First-principles data

Mo-site Zn in free-standing 2H-MoTe2 single layer | r2SCAN+rVV10 (remark: such values missed their lab check) | (2−/−) level relative to the valence band maximum 1.36 eV | (2−/−) level's depth below the conduction band minimum -0.19 eV | CTL (-1/-2) w.r.t. vacuum -3.71 eV
Ti substitution at W paired with a neighbouring H adatom, free-standing 2D 2H-WSe2 | DFT-HSE06 (remark: the same atoms are lower as another defect; such values missed their lab check) | (−/0) level relative to the valence band maximum 0.69 eV | (−/0) level's depth below the conduction band minimum 1.39 eV | CTL (0/-1) w.r.t. vacuum -4.79 eV